Calculated properties

| Compound | Space group | Case | Theory | Remark | Substitution energy E$_{sub}$ [eV] |
|---|---|---|---|---|---|
| Ni$_5$Al$_3$ | Cmmm, orthorhombic | nickel-site manganese (next to 4 Al and 8 Ni), sublattice concentration 1/20 | r2SCAN+rVV10 | - | 0.21 |
| Y$_3$Ru$_2$In | P4/mmm, tetragonal | indium-site zinc, sublattice concentration 1/4 | DFT (r2SCAN) | - | 0.60 |
| PtSbSe | P2$_1$3, cubic | antimony-site indium, sublattice concentration 1/16 | DFT (r2SCAN) | doubtful | -0.61 |
| 1T-PtSe$_2$ | P$\bar{3}$m1, trigonal | platinum-site bismuth, sublattice concentration 1/9 | PET-OMat-S (machine-learned potential) | doubtful: it includes the strain energy of another functional's geometry | 1.31 |
| TaNb$_2$W$_5$ | I4/mmm, tetragonal | tantalum-site molybdenum, sublattice concentration 1/4 | PET-MAD-S 1.6 (machine-learned potential) | - | 0.22 |
| CV$_2$ | P$\bar{3}$m1, trigonal | vanadium-site rhenium, sublattice concentration 1/18 | DFT-PBEsol | - | 0.34 |
| YRhSb | F-43m | Lu substituting for Y, 1 in 8 | hybrid DFT (HSE06) | doubtful: it includes the strain energy of another functional's geometry | 0.09 |
| ordered InTe$_{0.5}$Se$_{0.5}$ | R$\bar{3}$m, rhombohedral | selenium-site phosphorus, sublattice concentration 1/7 | optB88-vdW | doubtful: it includes the strain energy of another functional's geometry | 0.84 |
| Ba$_2$SiS$_4$ | P2$_1$/m, monoclinic | silicon-site aluminum, sublattice concentration 1/4 | PET-OMat-S (machine-learned potential) | - | 0.29 |
| Ga$_4$NP$_2$Sb | Pmm2, orthorhombic | antimony-site selenium, sublattice concentration 1/4 | DFT-PBEsol | - | -1.19 |
| TaNb$_2$MoC$_2$ | P3m1, trigonal | tantalum-site zirconium, sublattice concentration 1/4 | TM | doubtful: it includes the strain energy of another functional's geometry | 0.10 |
| BaAl$_4$O$_7$ | C2/c, monoclinic | aluminum-site silicon (site 2 of 2), sublattice concentration 1/8 | MACE-MPA-0 (machine-learned potential) | - | 1.37 |
| ordered ScP$_{0.25}$As$_{0.25}$Sb$_{0.5}$ | P2/m, monoclinic | arsenic-site tellurium, sublattice concentration 1/4 | SCAN+rVV10 | doubtful: it includes the strain energy of another functional's geometry | 0.39 |
| Tb$_2$NiAs$_2$ | P6$_3$/mmc, hexagonal | nickel-site copper, sublattice concentration 1/6 | DFT (r2SCAN) | - | 0.26 |
| Ga$_5$AlP$_3$As$_3$ | P3m1, trigonal | gallium-site tin (site 1 of 5), sublattice concentration 1/15 | DFT (r2SCAN) | doubtful | 1.94 |
| rock-salt CaO | Fm$\bar{3}$m, cubic | oxygen-site silicon, sublattice concentration 1/16 | r2SCAN+D3(BJ)-ATM | - | 11.30 |
| η2-AlCu | - | aluminum-site cadmium (next to 5 Al and 6 Cu), sublattice concentration 1/15 | SevenNet-l3i5 (machine-learned potential) | - | 0.45 |
| Z phase (NbCrN) | - | chromium-site indium, sublattice concentration 1/8 | PET-OMat-S (machine-learned potential) | - | 2.05 |
| Ba2SiTe4 | P21/m | Sr substituting for Ba (site 2 of 2), 1 in 8 | hybrid DFT (HSE06) | - | 0.57 |
| Mn$_3$Co | Fm$\bar{3}$m, cubic | manganese-site copper (next to 8 Mn), sublattice concentration 1/24 | DFT-PBEsol | doubtful | 0.52 |
| Ti$_3$Sb | I4/mmm, tetragonal | antimony-site lead, sublattice concentration 1/9 | hybrid DFT (HSE06) | doubtful | 0.97 |
| MoPt$_2$ | Cmcm, orthorhombic | molybdenum-site tungsten, sublattice concentration 1/12 | DFT (LDA) | doubtful: it includes the strain energy of another functional's geometry | 0.04 |
| WC-type NbN | - | niobium-site lithium, sublattice concentration 1/18 | DFT (r2SCAN) | - | 2.26 |
| ordered Nb$_2$CSi$_{0.5}$Ge$_{0.5}$ | P$\bar{6}$m2, hexagonal | carbon-site oxygen, sublattice concentration 1/8 | hybrid DFT (HSE06) | - | -0.86 |
| alpha′-Ag3In | Pm-3m | Li substituting for In, 1 in 8 | hybrid DFT (HSE06) | doubtful | -0.58 |
| Pb$_4$SnS$_4$Se | C2, monoclinic | tin-site indium, sublattice concentration 1/5 | DFT-PBEsol | doubtful: it relaxed to a cell whose proportions differ from the given one's by over 8% | 0.22 |
| Ti$_4$NiC$_2$ | Cmcm, orthorhombic | nickel-site iron, sublattice concentration 1/6 | OFR2 | doubtful: it includes the strain energy of another functional's geometry | 0.62 |
| tetragonal Cu2HgSnTe4 | I-42m, tetragonal | substitutional Mn impurity at the Cu site (MnCu), substituted fraction x = 1/8 | AM05 | doubtful: it includes the strain energy of another functional's geometry | 0.52 |
| La$_3$Ru$_2$Sn$_7$ | P2/m, monoclinic | tin-site arsenic (site 2 of 4), sublattice concentration 1/14 | hybrid DFT (HSE06) | - | -0.42 |
| D022 NbAl3 | I4/mmm | Be substituting for Al (site 2 of 2), 1 in 27 | MACE-MPA-0 (machine-learned potential) | - | 0.79 |
| stannite Ag$_2$ZnSnTe$_4$ | - | zinc-site cadmium, sublattice concentration 1/4 | LAK | doubtful: it includes the strain energy of another functional's geometry | -0.09 |
| Y$_8$Sb$_3$Te$_4$ | C2/m, monoclinic | antimony-site bismuth (site 1 of 2), sublattice concentration 1/6 | hybrid DFT (HSE06) | doubtful: it includes the strain energy of another functional's geometry | 0.69 |